Computed values

Compound; Space group; Case; Method; Remark; Surface energy [J/m²]; observed
Bi2 Ca6 Pd1; #189; (10-10) facet, 7.2-Å-thick slab; optB88-vdW; doubtful: it includes the strain energy of another functional's geometry; 0.66; -
Ta1 Ti8; #139; (110) facet, 18.4-Å-thick slab; PBEsol; -; 1.78; -
Ag2 S6 Sc2 Sn1; #12; (010) facet, 11.2-Å-thick slab; HSEsol; doubtful: it includes the strain energy of another functional's geometry; 0.82; -
Ru4 Ta1 Ti3; #123; (110) facet, 6.5-Å-thick slab; r2SCAN; -; 2.69; -
PdAu3; P63/mmc; (10-10) surface, 9.8 Å film; r2SCAN+SOC; doubtful: it includes the strain energy of another functional's geometry; 1.06; -
Cu1 Rh3; #166; (11-20) facet, 6.7-Å-thick slab; MACE-MPA-0 (machine-learned potential); -; 2.20; -
SrCa5Se6; C2/m; (010) surface, 6.3 Å film; PBEsol; -; 0.95; -
Ge2 Pd2 Pt1; #36; (010) facet, 6.8-Å-thick slab; vdW-DF-cx; doubtful: it includes the strain energy of another functional's geometry; 1.23; -
CaMnSb2; P4/nmm; (100) surface, 4.3 Å film; r2SCAN; "not the ground state; doubtful: it includes the strain energy of another functional's geometry"; 0.54; -
As1 Ga2 In2 N3; #156; (11-20) facet, 3.5-Å-thick slab; HSE06; doubtful: it includes the strain energy of another functional's geometry; 0.56; -
CaAg3Ga3; P21/m; (010) surface, 8.7 Å film; HSE12s; doubtful: it includes the strain energy of another functional's geometry; 0.71; -
Pt1 Sb1 Se1; #31; (110) facet, 9.6-Å-thick slab; SCAN+rVV10; doubtful: it includes the strain energy of another functional's geometry; 0.65; -
Ag2 Ca1 Sr1; #123; (110) facet, 10.6-Å-thick slab; r2SCAN; -; 0.59; -
F2 O2 Rb1; #12; (100) facet, 13.3-Å-thick slab; r2SCAN; doubtful: it includes the strain energy of another functional's geometry; -0.05; -
Ba1 O6 Pt1 Te1; #149; (11-20) facet, 10.5-Å-thick slab; LDA; doubtful: it includes the strain energy of another functional's geometry; 1.55; -
Ge4 Hf2 Ti3; #14; (010) facet, 13.7-Å-thick slab; HISS; doubtful: it includes the strain energy of another functional's geometry; 2.30; -
Cu1 Sb1 Te1; #62; (100) facet, 12.8-Å-thick slab; PBEsol; -; 0.37; -
Ba1 Cu1 Pd1 Si1; #160; (11-20) facet, 6.3-Å-thick slab; r2SCAN; -; 0.90; -
Rh2O3(II)-type Fe2O3; -; (100) facet, 6.9-Å-thick slab; HSE06; doubtful: it includes the strain energy of another functional's geometry; 1.04; Fe2O3 (R-3c): mean surface energy 1.35 J/m² (300 K)
Ga2 In1 Rh1 Sc4; #166; (11-20) facet, 11.8-Å-thick slab; r2SCAN; -; 1.12; -
Co1 Ni5; #123; (101) facet, 4.8-Å-thick slab; CHGNet 0.3.0 (machine-learned potential); -; 2.04; -
Ca1 Mg5 Sn6; #12; (010) facet, 21.5-Å-thick slab; PBEsol; -; 0.60; -
Al1 Ba1 Sn1 Zn2; #107; (100) facet, 6.9-Å-thick slab; HSE06; doubtful: it includes the strain energy of another functional's geometry; 0.78; -
Ba1 Pt4 Si4; #87; (001) facet, 9.2-Å-thick slab; MS0; doubtful: it includes the strain energy of another functional's geometry; 1.16; -
Ag8 Al1; #139; (001) facet, 8.1-Å-thick slab; PBEsol; -; 1.18; -
Al1 Mg1 Ni1 Ru1; #216; (110) facet, 16.8-Å-thick slab; optB88-vdW; doubtful: it includes the strain energy of another functional's geometry; 1.99; -
Al1 Ga2 La4; #166; (10-11) facet, 13.3-Å-thick slab; SevenNet-l3i5 (machine-learned potential); -; 0.59; -
Pt3 Si2 Sr1; #194; (10-10) facet, 7.2-Å-thick slab; SCAN+rVV10; doubtful: it includes the strain energy of another functional's geometry; 1.78; -
Al1 La2 Mg1; #225; (110) facet, 8.1-Å-thick slab; r2SCAN+SOC; -; 0.89; -
RbNiBr3; P63/mmc; (11-20) surface, 7.2 Å film; HSE06; not the ground state; 0.11; -
La1 Pt2 Ti1 Zn1; #119; (100) facet, 4.0-Å-thick slab; r2SCAN; -; 1.45; -
Mo1 V1; #221; (110) facet, 6.4-Å-thick slab; HSE06; doubtful: it includes the strain energy of another functional's geometry; 3.18; -